| Formula | Space group | Case | Method | Remark | Result |
|---|---|---|---|---|---|
| CO2 | Pa-3 | at 2 GPa | rev-vdW-DF2 | - | theoretical smallest direct gap 6.805 eV |
| ordered In0.875Al0.125Sb | #38 | - | HSE12 | - | theoretical smallest direct gap 0.732 eV |
| FNaPbSe | #129 | - | HSE06 | - | theoretical smallest direct gap 2.570 eV; hole mass (harmonic mean over directions) 0.871 m_e |
| AlB2N2As | P3m1 | - | HSE06 | - | theoretical smallest direct gap 0.823 eV |
| BrClH2O2PbSr | #156 | - | GLLB-SC | - | theoretical smallest direct gap 6.105 eV |
| ytterbium oxide chloride (YbOCl) | #166 | uniaxial strain ∥ [11-20]: -2% | HSE06+D3 | 4f levels left out | theoretical smallest direct gap 6.508 eV; hole mass (harmonic mean over directions) 1.904 m_e; energy relative to the unstrained cell 3.046 meV/atom; uniaxial stress, positive in tension -2.628 GPa |
| BaLiSScSe2 | #63 | - | PBEsol | - | theoretical smallest direct gap 1.379 eV |
| C10H8ClP3 | #2 | - | PBEsol+D3 | - | theoretical smallest direct gap 1.868 eV |